Computed values

Calculations on orthorhombic Hf4CN3 [Cmmm] (-1% biaxial strain in the (001) plane) with r2SCAN yield a density of states N(E) averaged over approximately EF ± 0.2 eV of 0.256 states/eV per atom.

Calculations on SrRu2SnO6 [P4/mmm] (at 8 GPa) with PBE (remark: doubtful: the k-mesh, or the interpolation on it, may be too coarse) yield a density of states N(E) averaged over approximately EF ± 0.2 eV of 0.876 states/eV per atom.

With PBEsol, we obtain for hexagonal Pt4MgLi [P-6] a density of states N(E) averaged over approximately EF ± 0.2 eV of 0.471 states/eV per atom.

Calculations on trigonal Sn2AuAg [P-3m1] (on the lattice of AgCuSn2) with r2SCAN yield a density of states N(E) averaged over approximately EF ± 0.2 eV of 0.323 states/eV per atom and a mean magnitude of the group velocity on the Fermi surface of 11.40 10⁵ m/s.

Calculations on rhombohedral TiNbCAl [R3m] with MS2 yield a density of states N(E) averaged over approximately EF ± 0.2 eV of 0.286 states/eV per atom and a mean magnitude of the group velocity on the Fermi surface of 3.441 10⁵ m/s.

With PBE+D3(BJ), we obtain for hexagonal GaInLa [P-6m2] (-1.5% biaxial strain in the (10-10) plane) a density of states N(E) averaged over approximately EF ± 0.2 eV of 0.527 states/eV per atom and a mean magnitude of the group velocity on the Fermi surface of 5.348 10⁵ m/s.

With LDA, we obtain for trigonal Tl2CaC2 [P-3m1] (remark: doubtful) a density of states N(E) averaged over approximately EF ± 0.2 eV of 0.033 states/eV per atom.

Calculations on IrNi3Si2 [P-3m1] (on the lattice of CoNi3Si2) with PBE yield a density of states N(E) averaged over approximately EF ± 0.2 eV of 0.373 states/eV per atom.

Calculations on orthorhombic Al5Nb3 [Pmmm] (-0.75% biaxial strain in the (001) plane) with PBEsol yield a density of states N(E) averaged over approximately EF ± 0.2 eV of 0.505 states/eV per atom and an average in-plane stress (tensile positive) of -1.818 GPa.

With AM05, we obtain for tetragonal NiCo2Fe3 [P4/mmm] (-3.6% biaxial strain in the (001) plane) a density of states N(E) averaged over approximately EF ± 0.2 eV of 1.034 states/eV per atom, a DOS spin polarization near EF of -75.46 %, a largest on-site spin moment of 2.668 Bohr magnetons, an E(ε) − E(0) of 2.465 meV atom⁻¹ and an average in-plane stress (tensile positive) of 0.743 GPa.

With SCAN, we obtain for L12 TiZn3 [Pm-3m] a density of states N(E) averaged over approximately EF ± 0.2 eV of 0.712 states/eV per atom and a mean magnitude of the group velocity on the Fermi surface of 3.912 10⁵ m/s.

With PBEsol, we obtain for orthorhombic ordered ZrSi0.5Ge0.5 [Pmmm] a density of states N(E) averaged over approximately EF ± 0.2 eV of 0.418 states/eV per atom and a mean magnitude of the group velocity on the Fermi surface of 4.099 10⁵ m/s.

Calculations on tetragonal CuMgSbBr [P4/mmm] with LDA yield a density of states N(E) averaged over approximately EF ± 0.2 eV of 0.552 states/eV per atom and a mean magnitude of the group velocity on the Fermi surface of 4.894 10⁵ m/s.

With PBE, we obtain for hexagonal Re3LaSi2 [P6/mmm] (+1% biaxial strain in the (0001) plane) (remark: doubtful: the k-mesh, or the interpolation on it, may be too coarse) a density of states N(E) averaged over approximately EF ± 0.2 eV of 0.779 states/eV per atom.

With WC, we obtain for orthorhombic CuCoGe2 [Pmn2_1] a density of states N(E) averaged over approximately EF ± 0.2 eV of 0.462 states/eV per atom.

With rev-vdW-DF2, we obtain for trigonal PtSeS [P3m1] a density of states N(E) averaged over approximately EF ± 0.2 eV of 0.169 states/eV per atom.